[HSE06-D3(BJ)//r2SCAN+rVV10] H/Ge(111) at a coverage of one H on every top-layer Ge atom, etch step (*Ge)3GeH + HF(g) → (*Ge)3GeF + H2(g) (HF replacing H), simulation box with 1.25 nm² in-plane area (remark: its k-points omit Γ, so the gap may be too wide): E_LUMO − E_vac of the slab (after the step, any gaseous product desorbed) = -3.36 eV
[r2SCAN+rVV10] H/Si(110) at a coverage of one H on every top-layer Si atom, etch step (*Si)(*SiH)2SiH + CF3(g) → (*Si)(*SiH)2Si• + CHF3(g) (CF3• taking H), simulation box with 1.25 nm² in-plane area (remark: its k-points omit Γ, so the gap may be too wide): E_LUMO − E_vac of the slab (after the step, any gaseous product desorbed) = -3.87 eV
[HSE06-D3(BJ)//r2SCAN+rVV10] (OH + H)/Si₀.₅Ge₀.₅(100) (one Si–OH and one Ge–H per dimer, alternate sides of the row), etch step (*Ge)(*GeH)(*Si)Si(OH) + HF(g) + H2O(g) → (*GeH)(*Si)SiF(OH) + *GeH + H2O(g) (HF breaking the Si-Ge back bond, with H2O as the proton's relay), reacting Si initially bonded to O (1.66 Å), Si (2.36 Å), Ge (2.39 Å) and Ge (2.47 Å), breaking the 2.39 Å bond, cell area 1.22 nm² (remark: its k-points omit Γ, so the gap may be too wide; one random arrangement of the alloy): E_LUMO − E_vac of the slab (after the step, any gaseous product desorbed) = -3.08 eV
[HSE06-D3(BJ)//r2SCAN+rVV10] a-SiO₂ surface at a coverage of 4.1 F nm⁻², etch step (*O)SiF3 + HCl(g) → *OH + SiClF3(g) (HCl breaking the last Si-O back bond; once the site has reacted with 1 HF), initial d(Si-F) = 1.56, 1.57, 1.57 Å and d(Si-O) = 1.61 Å at the reacting Si, 1.61 Å bond broken, cell area 1.45 nm² (remark: one edge is a state of the slab's back; one patch of a glass that a learned potential made; one site of one small amorphous model; the surface is metastable, as it has a lower form): E_LUMO − E_vac of the slab (after the step, any gaseous product desorbed) = -2.33 eV